| crystal | system | functional | remark | result |
|---|---|---|---|---|
| α-aluminum(III) oxide | Pb-for-Al substitution, in its lowest form at each charge | HSE06 | not checked against measurements | lowest principal value of the elastic dipole (positive if it expands the crystal) (charge -1, Fermi level at the valence band top) 16.7 eV; middle principal value of the elastic dipole (positive if it expands the crystal) (charge -1, Fermi level at the valence band top) 38.9 eV; highest principal value of the elastic dipole (positive if it expands the crystal) (charge -1, Fermi level at the valence band top) 38.9 eV |
| amorphous Ga-Zn oxide (Ga:Zn = 1:2) | O atom (of a hydroxyl; neighbours Ga at 1.92 Å (which has 4 O), Zn at 2.01 Å (4 O), Zn at 2.28 Å (5 O); H at 1.025 Å; 1.02 Å from the defect) at interstitial H (charge +1; as a hydroxyl; nearest metals Ga at 2.2 Å, Ga at 2.4 Å, Zn at 2.5 Å, Zn at 2.7 Å and Zn at 2.9 Å) | r2SCAN with a full core hole | such values missed their lab check; a learned potential made the glass | shift of the onset of the O K-edge absorption (relative to the same atom without the defect) 1.59 eV; shift of the centroid of the O K-edge absorption (relative to the same atom without the defect) 0.69 eV |